Calculations on a Zn atom (bonded to 4 O at 1.90 to 2.14 Å) in InGaZnO₄ in the amorphous state (quenched sample no. 2, free of defects) with LAK on r2SCAN geometries (remark: such values missed their lab check; a learned potential made the glass) yield a ⁶⁷Zn NQCC (C_Q) of -24.4 MHz.